First-principles data

Ba₃S₂Te in P3̄m1, No. 164 by PET-OMAD-S+D3(BJ) (machine-learned potential) => lowest optical phonon at the zone centre (negative if imaginary) 65.21 cm⁻¹
MgCdSTe in P3m1, +1% uniaxial strain along [0001] by optPBE-vdW => lowest optical phonon at the zone centre (negative if imaginary) 39.28 cm⁻¹
indium gallium aluminum antimonide InGaAlSb₃ in P3m1, No. 156 by PET-OMat-S (machine-learned potential) => lowest optical phonon at the zone centre (negative if imaginary) 31.78 cm⁻¹, mean lattice thermal conductivity at 300 K 10.26 W/(m K), lattice thermal conductivity across the c axis at 300 K 10.88 W/(m K), lattice thermal conductivity along the c axis at 300 K 9.015 W/(m K), mean lattice thermal conductivity at 300 K with a single isotope of each element 10.34 W/(m K)
ordered TiPtS₁.₅Se₂.₅ in Pm, No. 6 by r2SCAN+D3(BJ) => lowest optical phonon at the zone centre (negative if imaginary) -53.83 cm⁻¹
Ta3W2V in P4/mmm by HSE06 => lowest optical phonon at the zone centre (negative if imaginary) 53.88 cm⁻¹
ordered In₀.₅Al₀.₂₅Ga₀.₂₅P₀.₅Sb₀.₅ in Cm, No. 8, -1.6% equibiaxial strain in (010) by PET-MAD-S 1.6 (machine-learned potential) => lowest optical phonon at the zone centre (negative if imaginary) 43.64 cm⁻¹
ordered Mg₀.₂Hg₀.₈Se₀.₂Te₀.₈ in Imm2, No. 44, at 1 GPa by PBEsol => lowest optical phonon at the zone centre (negative if imaginary) 13.78 cm⁻¹
Er₂O₂S (erbium oxysulfide) in P3̄m1, No. 164 by SevenNet-0 (machine-learned potential) => lowest optical phonon at the zone centre (negative if imaginary) 92.89 cm⁻¹
La2Pd2PBiO2 in P4mm, at 10 GPa by r2SCAN => lowest optical phonon at the zone centre (negative if imaginary) 57.94 cm⁻¹
Au-Rh compound Au₃Rh in Pm3̄m, No. 221 by LDA => lowest optical phonon at the zone centre (negative if imaginary) 102.5 cm⁻¹
ordered MgSe₀.₅Te₀.₅ in P4/mmm, No. 123, sheared by +1.12% between the [100] and [001] axes by PBEsol => lowest optical phonon at the zone centre (negative if imaginary) 37.98 cm⁻¹
Pt3Al in Pm-3m, -1.2% biaxial strain in the (001) plane by MEAM (force field) => lowest optical phonon at the zone centre (negative if imaginary) 126.1 cm⁻¹
Ga₄AlN₂As₃ in R3m, No. 160, (0001)-plane biaxial strain: +1%, cell clamped out of plane by PBEsol => lowest optical phonon at the zone centre (negative if imaginary) 46.25 cm⁻¹
ordered ZnS₀.₂₅Se₀.₇₅ in P3m1, No. 156, at 1.5 GPa by PET-OMat-S (machine-learned potential) => lowest optical phonon at the zone centre (negative if imaginary) 43.54 cm⁻¹
η-AuSn₄ in Ccce, No. 68, uniaxial strain ε = +1.6% along [100] by PET-OMAD-S (machine-learned potential) => lowest optical phonon at the zone centre (negative if imaginary) 32.75 cm⁻¹
yttrium scandium indium nitride YScIn₂N₄ in P4/mmm, No. 123 by PET-OMat-S (machine-learned potential) => lowest optical phonon at the zone centre (negative if imaginary) -111.3 cm⁻¹
Ba2Cu3S5 in Cmmm by r2SCAN => lowest optical phonon at the zone centre (negative if imaginary) 33.26 cm⁻¹
cesium lanthanum scandium sulfide Cs₃LaSc₂S₆ in Cm, No. 8 by PBEsol => lowest optical phonon at the zone centre (negative if imaginary) 56.69 cm⁻¹, mean electronic relative permittivity 5.715, long-wavelength refractive index (mean over directions) 2.391
ordered PbS₀.₄Se₀.₆ in R3̄m, No. 166 by PET-OMAD-S (machine-learned potential) => lowest optical phonon at the zone centre (negative if imaginary) 30.84 cm⁻¹
ordered MgGa₁.₅Al₀.₅O₄ in R3m, No. 160 by r2SCAN => lowest optical phonon at the zone centre (negative if imaginary) 126.8 cm⁻¹, mean lattice thermal conductivity at 300 K 16.87 W/(m K), lattice thermal conductivity across the c axis at 300 K 16.84 W/(m K), lattice thermal conductivity along the c axis at 300 K 16.93 W/(m K), mean lattice thermal conductivity at 300 K with a single isotope of each element 17.01 W/(m K)
Pd2Cu2InSn in I4mm, +1.6% biaxial strain in the (110) plane by r2SCAN => lowest optical phonon at the zone centre (negative if imaginary) 67.17 cm⁻¹
PdPtAuCu2 in Cm, at 10 GPa by EAM (force field) => lowest optical phonon at the zone centre (negative if imaginary) 100.3 cm⁻¹
TiMoS₂Te₂ in P3m1, No. 156 by rVV10 => lowest optical phonon at the zone centre (negative if imaginary) 22.41 cm⁻¹
SrBO3 in P1, on the lattice of BaBO3 by PBEsol => lowest optical phonon at the zone centre (negative if imaginary) 67.17 cm⁻¹, mean electronic relative permittivity 2.706, long-wavelength refractive index (mean over directions) 1.645
GeGaAsS in P3m1, No. 156 by PET-OMAD-S+D3(BJ) (machine-learned potential) => lowest optical phonon at the zone centre (negative if imaginary) 55.10 cm⁻¹
cobalt platinum nitride Co₃PtN in Pm3̄m, No. 221, (001)-plane biaxial strain: +2%, cell clamped out of plane by HSE06 => lowest optical phonon at the zone centre (negative if imaginary) 131.3 cm⁻¹
cesium platinum telluride Cs₂Pt₃Te₄ in Fmmm, No. 69 by PET-MAD-S 1.6 (machine-learned potential) => lowest optical phonon at the zone centre (negative if imaginary) 34.20 cm⁻¹
ordered CuIn₀.₅Al₀.₅Te₂ in I4̄, No. 82 by PBEsol => lowest optical phonon at the zone centre (negative if imaginary) 52.26 cm⁻¹, mean lattice thermal conductivity at 300 K 8.751 W/(m K), lattice thermal conductivity across the c axis at 300 K 8.990 W/(m K), lattice thermal conductivity along the c axis at 300 K 8.274 W/(m K), mean lattice thermal conductivity at 300 K with a single isotope of each element 8.906 W/(m K)
ordered In₀.₅Al₀.₅N in R3m, No. 160, +1.6% equibiaxial strain in (101̄0) by r2SCAN => lowest optical phonon at the zone centre (negative if imaginary) 142.8 cm⁻¹, mean lattice thermal conductivity at 300 K 73.23 W/(m K), lattice thermal conductivity across the c axis at 300 K 80.72 W/(m K), lattice thermal conductivity along the c axis at 300 K 58.25 W/(m K), mean lattice thermal conductivity at 300 K with a single isotope of each element 73.93 W/(m K)
ordered Mg₀.₄Hg₀.₂Zn₀.₄Te in R3m, No. 160, sheared by +2.25% between the [0001] and [112̄0] axes by PBEsol => lowest optical phonon at the zone centre (negative if imaginary) 16.05 cm⁻¹
BaNb₂O₆ (barium metaniobate) in C2/m, No. 12 by r2SCAN => lowest optical phonon at the zone centre (negative if imaginary) 84.83 cm⁻¹, mean lattice thermal conductivity at 300 K 3.782 W/(m K), mean lattice thermal conductivity at 300 K with a single isotope of each element 3.788 W/(m K)
Cr-Mn-Ru compound CrMn₂Ru in Fm3̄m, No. 225 by PBEsol (remark: doubtful) => lowest optical phonon at the zone centre (negative if imaginary) 176.8 cm⁻¹